Within r²SCAN, Be at the Al position (Be_Al) in w-aluminum nitride (defect charge of -1) is found to have a Be self-force constant along the softest principal axis of 9.3 eV/Å², an on-site force constant of Be along the intermediate principal axis of 9.3 eV/Å² and an on-site force constant of Be along the stiffest direction of 9.5 eV/Å². Be at the Ga position (Be_Ga) in zinc blende gallium arsenide (defect charge of -1) was studied in r²SCAN, where its diagonal element of the isotropic on-site force-constant matrix of Be equals 6.9 eV/Å².